At the HSE06 level, a beryllium-on-aluminum substitution (Be_Al) (site 2 of 2) in monoclinic CaAl2O4 (space group #11) (1 in 8) shows a calculated largest E_g near the Fermi energy of 6.402 eV, a calculated E_LUMO − E_HOMO of 0.000 eV and a max. atomic spin moment m_s of 0.390 μB.